When NiPd2In3 (space group P3m1) is calculated with PBEsol, the V/N is 18 Å³ per atom.